Simulation summary

crystal	space group	system	measured	functional	remark	result
rock-salt VN	Fm-3m	-	-	r2SCAN	-	density of states within about 0.2 eV of the Fermi level 0.838 states/eV per atom; mean Fermi velocity 4.347 10⁵ m/s
PbSe (lead selenide)	Pm-3m	-	PbSe (Fm-3m): formation enthalpy -25.1 kcal/mol, or -0.544 eV/atom (298 K, hot-zone calorimetry)	SCAN+rVV10	-	formation energy -0.3 eV/atom
Ba8InN4	R-3m	on the lattice of Sr8InN4	-	PBEsol	doubtful: the average over energy may be far from the value at the Fermi level itself, and can even change the other way	density of states within about 0.4 eV of the Fermi level 0.569 states/eV per atom
Bi3SbSeTe5	R3m	under 1 GPa	-	TPSSh	-	calculated smallest direct gap 0.662 eV
Zr4ZnSnC2	P-6m2	-	-	r2SCAN	-	density of states within about 0.2 eV of the Fermi level 0.533 states/eV per atom
Na2HgBr4	Cmmm	-	-	PBEsol	-	formation energy -1.2 eV/atom
TiMoTaC3	C2/m	-	-	r2SCAN	-	density 9.465 g/cm³; mean distance to the nearest neighbour 2.178 Å; lattice constant a 5.371 Å; lattice constant b 9.320 Å; lattice constant c 5.366 Å; β of the conventional cell 109.5 °
HfWMn4	P-3m1	-	-	BLYP	-	density of states within about 0.4 eV of the Fermi level 1.456 states/eV per atom
Zr4AsSe5	C2/m	-2.4% (001) biaxial strain	-	LDA	-	calculated band gap 0.0 eV
PtCoNi	P3m1	-	-	HSE06	-	volume 13 Å³/atom
ordered Mg0.75Hg0.25S	P-43m	-	-	PBEsol	-	mean electron effective mass 0.20 m_e
ScSF	P4/nmm	-	-	PBEsol	-	elastic constant C33 230.5 GPa; elastic constant C44 60.79 GPa; Poisson's ratio (Hill average) 0.277; longitudinal speed of sound in a polycrystal 7.412 km/s; transverse speed of sound in a polycrystal 4.118 km/s; elastic Debye temperature 575.4 K
MoPt3	Pmmm	-	-	HSE06	-	longitudinal speed of sound in a polycrystal 5.042 km/s; transverse speed of sound in a polycrystal 2.701 km/s; elastic Debye temperature 364.3 K
Ga3B2P2Sb3	I-4m2	-	-	PBEsol	-	density of states within about 0.2 eV of the Fermi level 0.147 states/eV per atom
Ag5F4Br	I4/m	-	-	PET-MAD-S 1.6 (machine-learned potential)	without LO-TO splitting	highest zone-center phonon frequency 280 cm-1
Ba2Au4CuGe3	P-4m2	-	-	LDA	-	calculated band gap 0.0 eV